{"compound": "WSe2, doped with 10^18.5 cm⁻³ Nb, grown at 800 °C with anion share 0 and 10^−4 bar of hydrogen, annealed at 675 °C", "method": "VASP (PBEsol with hybrid band edges)", "remark": "in holes, at the solubility limit", "log10 of the doping limit per cm³": 20.34}